DFT results

formula; symmetry; theory; result
CsC2N2I3; Pmmn; r2SCAN+rVV10; "mean Bader charge (Cs) 0.87 e; mean Bader charge (C) 0.77 e; mean Bader charge (N) -1.33 e; mean Bader charge (I) 0.09 e"
monoclinic intermetallic Ba2Mg6Zn; C2/m; r²SCAN; "mean Bader charge (Ba) 1.01 e; mean Bader charge (Mg) -0.04 e; mean Bader charge (Zn) -1.78 e"
orthorhombic intermetallic Ca2RhZn; Amm2; r²SCAN; "mean Bader charge (Ca) 1.31 e; mean Bader charge (Rh) -1.80 e; mean Bader charge (Zn) -0.83 e"
Zr8MoSn2; Immm; r²SCAN; "mean Bader charge (Zr) 0.66 e; mean Bader charge (Mo) -1.86 e; mean Bader charge (Sn) -1.72 e"
CsKTiS3; C2/c; r2SCAN+rVV10; "mean Bader charge (Cs) 0.81 e; mean Bader charge (K) 0.81 e; mean Bader charge (Ti) 1.85 e; mean Bader charge (S) -1.16 e"
tetragonal intermetallic Mg2Co2Ga; P4/mbm; r²SCAN; "mean Bader charge (Mg) 1.54 e; mean Bader charge (Co) -1.26 e; mean Bader charge (Ga) -0.56 e"
cubic Rb3BiSe3 (rubidium bismuth selenide); P2_13; r2SCAN+rVV10; "mean Bader charge (Rb) 0.79 e; mean Bader charge (Bi) 0.85 e; mean Bader charge (Se) -1.08 e"
orthorhombic intermetallic ScCo2In; Pmma; r²SCAN; "mean Bader charge (Sc) 1.50 e; mean Bader charge (Co) -0.45 e; mean Bader charge (In) -0.61 e"
tetragonal Ba2GaAl4Si3 (barium gallium aluminum silicide); P-4m2; r²SCAN; "mean Bader charge (Ba) 1.20 e; mean Bader charge (Ga) -1.23 e; mean Bader charge (Al) 1.24 e; mean Bader charge (Si) -2.03 e"
hexagonal HfZr2B6 (hafnium zirconium boride); P6/mmm; r²SCAN; "mean Bader charge (Hf) 1.68 e; mean Bader charge (Zr) 1.64 e; mean Bader charge (B) -0.83 e"
orthorhombic intermetallic Sc3Al; Immm; r²SCAN; mean Bader charge (Al) -2.23 e
tetragonal Hf2ZrInC (hafnium zirconium indium carbide); P4/mmm; r²SCAN; "mean Bader charge (Hf) 1.28 e; mean Bader charge (Zr) 1.33 e; mean Bader charge (In) -1.47 e; mean Bader charge (C) -2.44 e"
tetragonal intermetallic FePd4ZnGa2; P4/mmm; r²SCAN; "mean Bader charge (Fe) 0.70 e; mean Bader charge (Pd) -0.56 e; mean Bader charge (Zn) 0.50 e; mean Bader charge (Ga) 0.53 e"
triclinic FrTe3Se; P-1; r2SCAN+rVV10; "mean Bader charge (Fr) 0.80 e; mean Bader charge (Te) -0.09 e; mean Bader charge (Se) -0.53 e"
tetragonal intermetallic Nb8Mo; I4/mmm; r²SCAN; "mean Bader charge (Nb) 0.09 e; mean Bader charge (Mo) -0.69 e"
rhombohedral Cs3K3HgF8 (cesium potassium mercury fluoride); R-3m; r²SCAN; "mean Bader charge (Cs) 0.90 e; mean Bader charge (K) 0.89 e; mean Bader charge (Hg) 1.26 e; mean Bader charge (F) -0.83 e"
monoclinic CsK4ReO6 (cesium potassium rhenium oxide); C2/m; r²SCAN; "mean Bader charge (Cs) 0.83 e; mean Bader charge (K) 0.83 e; mean Bader charge (Re) 3.07 e; mean Bader charge (O) -1.21 e"
orthorhombic intermetallic La6Cu2Ag; Immm; r²SCAN; "mean Bader charge (La) 0.74 e; mean Bader charge (Cu) -1.36 e; mean Bader charge (Ag) -1.75 e"
monoclinic ZrPdGe (zirconium palladium germanide); P2_1/m; r²SCAN; "mean Bader charge (Zr) 1.61 e; mean Bader charge (Pd) -0.80 e; mean Bader charge (Ge) -0.81 e"
CoAu4Zn5; P4/mmm; r²SCAN; "mean Bader charge (Co) 0.01 e; mean Bader charge (Au) -0.64 e; mean Bader charge (Zn) 0.51 e"
tetragonal Nd2Mo2O7 (neodymium molybdenum oxide); I4_1/a; r2SCAN+U; "mean Bader charge (Nd) 2.23 e; mean Bader charge (Mo) 2.37 e; mean Bader charge (O) -1.32 e"
rhombohedral BaSrCl4 (barium strontium chloride); R-3m; r2SCAN+rVV10; "mean Bader charge (Ba) 1.62 e; mean Bader charge (Sr) 1.66 e; mean Bader charge (Cl) -0.82 e"
monoclinic C5H3N3O2; P2_1/c; r2SCAN+rVV10; "mean Bader charge (C) 1.03 e; mean Bader charge (H) 0.43 e; mean Bader charge (O) -1.24 e; mean Bader charge (N) -1.32 e"
triclinic MgFeV(P2O7)2; P1; r2SCAN+U; "mean Bader charge (Mg) 1.79 e; mean Bader charge (Fe) 2.08 e; mean Bader charge (V) 2.06 e; mean Bader charge (P) 3.88 e; mean Bader charge (O) -1.53 e"